compound	symmetry	theory	remark	result
Fm-3m SrSe(100) on Fm-3m BaS(100)	-	r²SCAN+rVV10	-	ideal work of separation (W_sep) 0.981 J/m^2; minimum interfacial distance 3.09 Å; interface dipole 0.579 eV
P63/mmc C(0001) on Fm-3m NaCl(100)	-	r²SCAN+rVV10 with HSE06 band edges	this method failed a lab check: a barrier's change between two metals on one substrate	n-type barrier height 3.57 eV; p-type barrier height 3.11 eV
Sc2BO	P-3m1	DFT-r2SCAN	-	formation energy per atom -1.93 eV/atom
InGaAs (In content 43.75%)/In₀.₅Ga₀.₅As₀.₁₂₅P₀.₈₇₅ interface, coherently strained to (001)-oriented GaAs	-	HSE06 with spin–orbit coupling	-	barrier height for electrons going from In₀.₄₃₇₅Ga₀.₅₆₂₅As to In₀.₅Ga₀.₅As₀.₁₂₅P₀.₈₇₅ 0.471 eV; barrier height for holes going from In₀.₄₃₇₅Ga₀.₅₆₂₅As to In₀.₅Ga₀.₅As₀.₁₂₅P₀.₈₇₅ 0.528 eV; calculated bandgap of In₀.₄₃₇₅Ga₀.₅₆₂₅As 0.784 eV; calculated bandgap of In₀.₅Ga₀.₅As₀.₁₂₅P₀.₈₇₅ 1.78 eV
cubic CaSe(100)/monoclinic ZrO₂(111)	-	r²SCAN+rVV10 with HSE06 band edges	-	barrier height for holes going from CaSe to ZrO₂ 2.66 eV; barrier height for electrons going from ZrO₂ to CaSe 0.304 eV
cubic NaBr(100)/orthorhombic Sr₂Si(001)	-	r²SCAN+rVV10 with HSE06 band edges	-	barrier height for holes going from NaBr to Sr₂Si -4.36 eV; barrier height for electrons going from Sr₂Si to NaBr 0.188 eV
cubic HgF₂(111)/monoclinic ZrMo₂O₈(201̄), coincidence cell 2	-	r²SCAN+rVV10 with HSE06 band edges	-	barrier height for holes going from HgF₂ to ZrMo₂O₈ -0.547 eV; barrier height for electrons going from ZrMo₂O₈ to HgF₂ -2.39 eV
monolayer WSi2N4 on Ir(100)	-	r²SCAN+rVV10	-	work per unit area to rigidly separate the interface 0.534 J/m^2; interlayer distance 3.18 Å; WF of the contact 5.74 eV; sheet-induced vacuum level shift -1.02 eV